- ScAu2Al (space group P6_3/mmc): revTPSS crystallographic density Dx 10.71 g/cc, total DOS at the Fermi energy 0.52 per eV per atom
- Mn2Ni2Sn3 (space group Pnma): r2SCAN meta-GGA V/N 17.2 Å3/atom
- NbS (space group P-6m2), face: (0 0 1): r2SCAN meta-GGA (remark: with most of the surface rearranged) average surface energy of the equilibrium crystal shape 1.07 J m-2, percentage of total facet area from the dominant form in the equilibrium morphology 64 %, flatness of the Wulff construction 1, degree of elongation of the equilibrium particle shape 1.11, equilibrium crystal shape (ECS) sphericity Ψ 0.96, energy of formation for a particle 5 nanometres in size -0.938 eV/atom
- Mg5N2Te2 (space group Pbam), (010)-oriented surface: r2SCAN+rVV10 VBM depth below vacuum 4.60 eV